Calculated properties

r2SCAN meta-GGA run on Y2MnIr3 (P6_3/mmc) finished: energy of formation = -0.81 eV/atom
r2SCAN meta-GGA run on Mn3Co4Al (I4/mmm) finished: energy of formation = -0.23 eV/atom
r2SCAN meta-GGA run on PbY2O2 (I4/mmm) finished: energy of formation = -2.80 eV/atom
r2SCAN meta-GGA run on rutile manganese dioxide finished: energy of formation = -2.01 eV/atom; vs measured: formation enthalpy = -520.9 kJ/mol (pyrolusite, 298 K)
r2SCAN meta-GGA run on CuCdAlTe3 (I-42d) finished: energy of formation = -0.46 eV/atom
r2SCAN meta-GGA run on Ti3MoAl2 (P-3m1) finished: energy of formation = -0.42 eV/atom
r2SCAN meta-GGA run on TaMnCo4 (F-43m) finished: energy of formation = -0.15 eV/atom
r2SCAN+rVV10 run on Ag2I3Br (P21/m) finished: energy of formation = -0.21 eV/atom
r2SCAN meta-GGA run on Ag2Ga2Se3S (C2) finished: energy of formation = -0.56 eV/atom
r2SCAN meta-GGA run on Y2SeS (R3m) finished: energy of formation = -2.15 eV/atom
r2SCAN meta-GGA run on Cs2CrF6 (I4/mmm) finished: energy of formation = -3.06 eV/atom
r2SCAN meta-GGA run on Sc12Co6Sb (Im-3) finished: energy of formation = -0.29 eV/atom
r2SCAN meta-GGA run on La5AgS8 (I-4) finished: energy of formation = -2.24 eV/atom
r2SCAN+rVV10 run on AgCdAlTe3 (C222_1) finished: energy of formation = -0.43 eV/atom
r2SCAN meta-GGA run on AgAl3As2Se2 (P-4m2) finished: energy of formation = -0.67 eV/atom
r2SCAN meta-GGA run on Sr3TeO4Br2 (Amm2) finished: energy of formation = -2.45 eV/atom
r2SCAN meta-GGA run on ThBN (Cmcm) finished: energy of formation = -1.34 eV/atom
r2SCAN meta-GGA run on Mg3IrO6 (R-3) finished: energy of formation = -2.07 eV/atom
r2SCAN+U run on ZnNi9O10 (P-1) finished: energy of formation = -1.27 eV/atom
r2SCAN meta-GGA run on Y2Ir2Ge (C2/c) finished: energy of formation = -0.95 eV/atom
r2SCAN meta-GGA run on CsCu3O2 (P-3m1) finished: energy of formation = -0.82 eV/atom
r2SCAN+U run on BaSr4O5 (C2/m) finished: energy of formation = -2.99 eV/atom
r2SCAN meta-GGA run on Ho3AlC3 (Pmma) finished: energy of formation = -0.55 eV/atom
r2SCAN meta-GGA run on LaCu2ZnGa (P4/nmm), no spin finished: energy of formation = -0.37 eV/atom
rev-vdW-DF2 run on HgSbAs (I212121) finished: energy of formation = 0.09 eV/atom
r2SCAN meta-GGA run on Ra8Sb4O17 (Cm) finished: energy of formation = -2.34 eV/atom
DFT (PBEsol) run on PbSc3N2 (P6_3/mmc) finished: energy of formation = -1.58 eV/atom
r2SCAN meta-GGA run on AuCu3-type ScIn3 finished: energy of formation = -0.40 eV/atom
r2SCAN meta-GGA run on copper magnesium tin sulfide (Cu2MgSnS4) (I-42m) finished: energy of formation = -0.73 eV/atom
r2SCAN meta-GGA run on LaMnSi (P4/nmm) finished: energy of formation = -0.61 eV/atom
r2SCAN meta-GGA run on ThMo2Si2C (P4/mmm) finished: energy of formation = -0.55 eV/atom
r2SCAN meta-GGA run on Mn2FeGe3 (P212121) finished: energy of formation = -0.01 eV/atom